We ran PBEsol on rhombohedral Pb2SeTe (11-20) in R-3m (8.9 Å thick film) and found that its electron affinity is 3.9 eV. When monoclinic SrSnS2 (0 1 0) in P2_1/c (5.8 Å thick film) is calculated with PBEsol, the electron affinity is 2.3 eV. We ran HSE06@PBE on rhombohedral CaHfO2F2 (11-20) in R3m (5.5 Å thick film) and found that its electron affinity is 2.1 eV. When rutile titania (1 0 1) in P4_2/mnm (5.0 Å thick film) is calculated with PBE, the electron affinity is 4.4 eV. As measured, TiO2 (rutile, P42/mnm) has an electron affinity of 4 eV (single crystal, derived from Au barrier height, assuming effective mass 9 m0, Au Schottky barrier). We ran PBE+D3(BJ) on an ultrathin sheet of triclinic SbAsP2 in P1 (2L) (remark: doubtful) and found that its electron affinity is 3.6 eV. We ran PBE on a (1 0 0)-oriented surface of tetragonal zirconium dioxide (ZrO2) in P4_2/nmc (9.0 Å thick film) and found that its electron affinity is 2.2 eV. In the lab, ZrO2 (phase not stated) shows an electron affinity of 2.07 eV. When monoclinic InAlGa2S6 (0 1 0) in Cm (5.5 Å thick film) is calculated with PBEsol, the electron affinity is 4.3 eV. When the (110) surface of zinc-blende SiGe in F-43m (3.9 Å film, hydrogen-capped) is calculated with LDA, the electron affinity is 2.7 eV. We ran PBE on monoclinic Na2BiSbO4 (1 0 0) in C2 (14.7 Å thick film) and found that its electron affinity is 4.0 eV. We ran vdW-DF-cx on monoclinic Sc2AlN3 (0 1 0) in C2/c (9.3 Å thick film) and found that its electron affinity is 3.2 eV. We ran LAK on a (1 0 0)-oriented surface of orthorhombic iron diboride (FeB2) in Pnma (4.8 Å thick film) and found that its electron affinity is 5.0 eV. When trigonal CdZnSSe (11-20) in P3m1 (4.1 Å thick film) is calculated with r2SCAN, the electron affinity is 3.5 eV. When the (001) surface of CoSbS in P213 (11.5 Å film) is calculated with r2SCAN, the electron affinity is 4.6 eV. We ran PBEsol on the (001) surface of ZrS2 in P21/c (6.2 Å film) and found that its electron affinity is 5.2 eV. We ran PBEsol on rhombohedral Al5PAs3Sb (11-20) in R3m (8.1 Å thick film) and found that its electron affinity is 4.4 eV. We ran PBEsol on the (010) surface of MgZn3O4 in Amm2 (11.7 Å film) and found that its electron affinity is 5.9 eV. When an ultrathin sheet of monoclinic Pd2TeSe3 in P2_1 (2L) is calculated with PBE+rVV10L (remark: doubtful), the electron affinity is 4.2 eV. We ran PBEsol on hexagonal NaBaBi (10-10) in P-62m (7.4 Å thick film) and found that its electron affinity is 2.6 eV. When trigonal In3P2Sb (11-20) in P3m1 (6.5 Å thick film) is calculated with HSE06, the electron affinity is 4.4 eV. When rhombohedral SnSiGe2 (11-20) in R3m (H-capped slab of thickness 4.2 Å) is calculated with LDA, the electron affinity is 3.1 eV. When B3 aluminium phosphide (1 1 0) (3.8 Å thick film) is calculated with PBE, the electron affinity is 3.8 eV. We ran RPBE on wurtzite gallium(III) arsenide (11-20) in P6_3mc (4.1 Å thick film) and found that its electron affinity is 3.4 eV. In experiments on GaAs (F-43m), the electron affinity is 4.07 eV (p-type). We ran PBEsol on the (100) surface of HfZrO4 in Pmmn (3.6 Å film) and found that its electron affinity is 2.5 eV. We ran PBE on trigonal Al3PAs2 (11-20) in P3m1 (4.0 Å thick film) and found that its electron affinity is 3.9 eV.